Computed values

With a collision-limit estimate on r2SCAN-D4//PBE0-D3(BJ), we obtain for the gas-phase reaction [Sn(OtBu)2]2 → 2 Sn(OtBu)2 (remark: not checked against measurements) a maximum possible log10 k∞ at 200 °C, k∞ in s⁻¹ of 2.7, a maximum possible log10 k∞ at 300 °C, k∞ in s⁻¹ of 5.8 and a maximum possible log10 k∞ at 400 °C, k∞ in s⁻¹ of 8.1. Calculations on tetragonal (P42/nmc) ZrO2 with Gd on 12.5% of the cation sites and compensating vacancies on 3.12% of the O sites (clamped to the polar phase's (001) plane at 0% biaxial strain, in its own lowest orientation, one quasi-random Zr28Gd4O62 cell) with r2SCAN (remark: not checked against measurements; the tetragonal cell is distorted, and is tetragonal only on average) yield a one third of the trace of the optical dielectric tensor of 4.87. Calculations on wurtzite GaN with 6.25% Mg and 2.08% W on the cation sublattice (unstressed, disorder represented by a single Ga44Mg3WN48 quasirandom cell) with LDA (remark: not checked against measurements) yield an a-axis lattice constant of 3.171 Å and a lattice constant c of 5.150 Å. Calculations on the aqueous complexation reaction [Ga(H2O)6]3+ + C5H5N = [Ga(C5H5N)(H2O)5]3+ + H2O (ligand, in any protonation state: pyridine) with PBE0-D3(BJ)/SMD//B3LYP-D4 with no outer waters (remark: the same calculation in ωB97M-V/SMD missed its lab check; the method's mean absolute error on like measurements is 8.8 log units) yield a log10 of the association constant at 25 °C of 4.2. Calculations on an O atom (bonded to 2 In and 1 Ga at 1.93 to 2.14 Å) in amorphous In-Ga-Zn oxide (In:Ga:Zn = 4:1:1) (defect-free, quenched sample 1) with r2SCAN (remark: such values missed their lab check; a learned potential made the glass) yield a nuclear quadrupole coupling constant C_Q of ¹⁷O of -3.74 MHz and a quadrupole asymmetry parameter η of 0.85. Calculations on an isolated system of one neutral fluorine atom and one neutral thallium atom (lowest-energy state found, with respect to the isolated atoms) with scalar-relativistic CCSD(T) (remark: not checked against measurements; lacks spin-orbit coupling, which matters here) yield a pair interaction energy at an interatomic distance of 0.9 Å of 137.9 eV, a pair interaction energy at an interatomic distance of 1 Å of 86.84 eV, a pair interaction energy at an interatomic distance of 1.1 Å of 53.99 eV, a pair interaction energy at an interatomic distance of 1.2 Å of 31.95 eV, a pair interaction energy at an interatomic distance of 1.3 Å of 17.59 eV and a pair interaction energy at an interatomic distance of 1.4 Å of 8.466 eV. With r2SCAN+rVV10//rev-vdW-DF2, we obtain for the reaction Rh(CH2CHCHCH2)Cp(g) + 47/4 O2(g) → Rh(s) + 9 CO2(g) + 11/2 H2O(g) (remark: this method missed its lab check, putting depositions too far uphill) a ΔEel for the reaction of -49.57 eV, a ΔG_rxn (200 °C, each gas at 1 bar) of -50.13 eV, a ΔG_rxn (300 °C, each gas at 1 bar) of -50.32 eV and a ΔG_rxn (400 °C, each gas at 1 bar) of -50.52 eV. Calculations on an isolated system of one neutral sodium atom and one neutral zinc atom (lowest-energy state found, μ > 0 for Zn(δ+) polarity) with scalar-relativistic r2SCAN yield an electric dipole moment μ(r = 0.45 Å) of 1.01 D, an electric dipole moment μ(r = 0.5 Å) of 0.64 D, an electric dipole moment μ(r = 0.6 Å) of 1.43 D, an electric dipole moment μ(r = 0.7 Å) of 0.75 D, an electric dipole moment μ(r = 0.8 Å) of -3.04 D and an electric dipole moment μ(r = 0.9 Å) of -3.25 D. Calculations on the reaction Ge-H* + HfCl4 → Ge-Cl* + HfHCl3 (ligand's swap with surface hydrogen) on Ge(100)-(2×1), with one H on each dimer atom (1.28 nm² cell) with transition-state theory on r2SCAN+rVV10 (remark: not checked against measurements; the products lie above the transition state) yield a log rate (base 10, s⁻¹ per free site) with the gas at 1 Torr as the initial state, at 100 °C of -9.1, a log rate (base 10, s⁻¹ per free site) with the gas at 1 Torr as the initial state, at 200 °C of -7.0, a log rate (base 10, s⁻¹ per free site) with the gas at 1 Torr as the initial state, at 300 °C of -5.6, a log rate (base 10, s⁻¹ per free site) with the gas at 1 Torr as the initial state, at 400 °C of -4.6, a log₁₀ of the first-order rate constant for reaction from the adsorbed state, in s⁻¹, at 100 °C of -4.2 and a log₁₀ of the first-order rate constant for reaction from the adsorbed state, in s⁻¹, at 200 °C of -0.7. With r2SCAN+rVV10, we obtain for the band of the Si-O stretch of OH bonded to Si (mixed with the bend of OH bonded to Si; motion of the slab's own bonds; 3 modes per cell) at the reacting site before the step Hf-O-H* + HfCl4 → Hf-O-HfCl3* + HCl (earlier: HfCl4 binds at O-H and loses Cl as HCl, then H2O replaces the grafted group's Cl with OH, releasing HCl (three times)) on hydroxylated α-cristobalite SiO2(101) (single silanols, 4.9 OH/nm²) (A_cell = 1.6 nm²) (remark: such values missed their lab check in r2SCAN+rVV10) an intensity-weighted average harmonic wavenumber of 936 cm-1 and a harmonic frequency of the deuterated isotopologue (D replacing H) of 945 cm-1. With r2SCAN, we obtain for a 180° wall with an (010) wall plane in the polar o-phase (Pca2_1) of HfO2 (with the tetragonal pattern reversed and the polar layers in register, which is locally Pbca, strained across the polar axis by 0% along a and -3% along b) (remark: not checked against measurements; a lower form on the path isn't counted) a domain wall formation energy (DWE) of -67.3 mJ/m² and a coherent wall-motion barrier per step with O passing through the cation plane of 192.0 mJ/m². Calculations on an O atom (neighbours Ga at 1.87 Å (which has 5 O), Ga at 1.91 Å (4 O), In at 2.19 Å (5 O), In at 2.38 Å (6 O)) in amorphous-phase InGaZnO4 (defect-free quenched configuration #3, spectral broadening 1 eV, measured ZnO peak used as the energy calibration standard) with r2SCAN with a full core hole (remark: not checked against measurements; a learned potential made the glass) yield an O K-edge absorption cross section at the 1st of 3 peaks of 1.18 Mb, a σ_peak (O K-edge, 2nd of 3 peaks) of 0.62 Mb and an O K-edge XAS peak height (absolute cross section, 3rd of 3 peaks) of 0.63 Mb. With CCSD(T)//ωB97X-D3(BJ), we obtain for the gas-phase ion-pair process e⁻ + B(OH)3 → B(OH)2⁺ + OH⁻ + e⁻ (remark: not checked against measurements) a thermochemical threshold at 0 K of 11.33 eV. Calculations on a vacant Ni site (Va_Ni) in NiSi2 in Fm-3m, no. 225 with RPBE + transition-state theory with r2SCAN vibrations (remark: the same calculation in r2SCAN missed its lab check on diffusion in compounds) yield a log10(D_defect / cm² s⁻¹) at 300 °C of -17.0. With ωB97M-V without VV10//ωB97X-D3(BJ), we obtain for gaseous ZnEtF (name: ethylfluorozinc) (remark: not checked against measurements) a rotationally averaged electronic polarisability in the static limit of 7.31 Å^3. Calculations on an In atom (bonded to 5 O; 3.69 Å from the defect) at an O vacancy holding one H (charge +1; as H on metal; the missing O was bonded to 3 In and 1 Zn; nearest metals In at 2.0 Å, Zn at 2.5 Å, In at 2.6 Å, In at 2.8 Å and In at 3.0 Å) in a-In-Zn-O (cation ratio In:Zn = 5:1) with LAK on r2SCAN geometries (remark: such values missed their lab check, which had only other elements; a learned potential made the glass) yield a ¹¹⁵In quadrupole coupling C_Q (eQV_zz/h) of 158 MHz. Calculations on the reaction [C5H6O2]H* + HfCpCl3 → [C5H6O2]Hf(C5H5)Cl2* + HCl (HfCpCl3 = trichloro(cyclopentadienyl)hafnium) at a full inhibitor layer of acetylacetone (enol) (bound by Hacac → C5H7O2* + ½ H2; 2.5 per nm²) on Ru(0001) (clean surface) (1.57 nm² supercell, gas pressure 10 Pa) with transition-state theory on rev-vdW-DF2//r2SCAN+rVV10 (remark: not checked against measurements; from a constrained structure, not a true saddle; the products lie above the transition state; with estimated vibrations) yield a common logarithm of the forward reaction rate coefficient (per second, from the adsorbed state) at 250 °C of 7.5. Calculations on an isolated system of one neutral cadmium atom and one neutral tungsten atom (lowest-energy state found, with respect to the isolated atoms) with scalar-relativistic MP2 (remark: not checked against measurements) yield a pair interaction energy at an interatomic distance of 0.45 Å of 5476.3 eV, a pair interaction energy at an interatomic distance of 0.9 Å of 422.5 eV and a pair interaction energy at an interatomic distance of 1 Å of 261.7 eV. With PBEsol ΔSCF on r2SCAN+rVV10 geometries, we obtain for a C atom (in C4H12NSi; bonded to 3 H and N; one of 2 alike) of reacted SiMe2(NMe2)2 (split into C4H12NSi (on Ge and Si) and C2H6N (on Si)) on p(2×2) asymmetric-dimer phase of clean Si0.5Ge0.5(100) (adsorption density 0.82 nm⁻²) (remark: not checked against measurements; one random arrangement of the alloy; other products may be lower) a C 1s core-electron binding energy shift (ΔCEBE) from C with 3 H and one N as bonded neighbors in an isolated Me2Si(NMe2)2 molecule of -0.18 eV. With LDA, we obtain for wurtzite AlN with 8.33% Ca and 8.33% Si on the cation sublattice ((0001) film, 0% epitaxial strain, one Al40Ca4Si4N48 SQS supercell, single-domain state) (remark: not checked against measurements) a piezoelectric stress constant e33 of 1.67 C/m², a piezoelectric stress constant e31 of -0.59 C/m², a piezoelectric stress constant e15 of -0.42 C/m² and a thin-film piezoelectric stress constant e31,f (clamped) of -1.19 C/m². With r2SCAN-D4//ωB97X-D3(BJ), we obtain for the gas-phase dissociative electron attachment e⁻ + CuCl(NCMe) → Cu(NCMe) + Cl⁻ (NCMe: acetonitrile) (remark: not checked against measurements) a thermochemical threshold at 0 K of 1.61 eV. With dielectric-dependent range-separated hybrid r2SCAN, we obtain for free-standing InSe monolayer with Sb at the In site (remark: such values missed their lab check) a (0/-1) CTL above the VBM of 2.74 eV, a (0/-1) CTL below the CBM of 0.43 eV, a Fermi-level position of the 0/-1 charge-state transition, with the vacuum level as zero of -4.20 eV, a (-1/-2) CTL above the VBM of 3.34 eV, a (-1/-2) CTL below the CBM of -0.16 eV and a Fermi-level position of the -1/-2 charge-state transition, with the vacuum level as zero of -3.60 eV. With rev-vdW-DF2 on r2SCAN+rVV10 geometries, we obtain for one Sn atom on free-standing graphene with a divacancy whose 4 rim atoms each carry one H (remark: not checked against measurements) a penetration barrier through the sheet from the landing site of 2.82 eV. With LAK on r2SCAN geometries, we obtain for an O atom (bonded to 1 In, 1 Ga and 2 Zn; 3.07 Å from the defect) at interstitial H (charge -1; as H on metal; nearest metals Zn at 1.6 Å, Zn at 1.7 Å, In at 2.6 Å, Ga at 2.9 Å and Zn at 3.2 Å) in amorphous In-Ga-Zn oxide (In:Ga:Zn = 2:1:1) (remark: such values missed their lab check; a learned potential made the glass; usually not the lowest form at this charge; includes a lasting rearrangement of the glass) a nuclear quadrupole coupling constant C_Q of ¹⁷O of 2.54 MHz.